Simulation summary

r²SCAN+SOC gives orthorhombic YCoAl₂ intermetallic [Cmcm, no. 63] (+1% uniaxial deformation along [100]) a density of states within about 0.2 eV of the Fermi level of 0.725 states/eV per atom, an energy relative to the unstrained cell of 0.730 meV/atom and a uniaxial stress, positive in tension of 1.233 GPa.